First-principles data

Crystal  System  Theory  eQV_zz/h at the ⁷⁵As nucleus [MHz]  EFG asymmetry parameter η  Voronoi spin population of the atom [electrons]  s contribution to the site's PAW-sphere spin magnetisation [electrons]  l = 1 component of the spin population in the atom's PAW sphere [electrons]
AsGa  (V_Ga–Si_Ga) defect complex, charge -1, spin 1/2, about C1 symmetry, nucleus: As with 4 Ga at 2.46 to 2.50 Å, 4.08 Å from the atom with the most spin  HSE06  19.0  0.26  0.046  0.001  0.026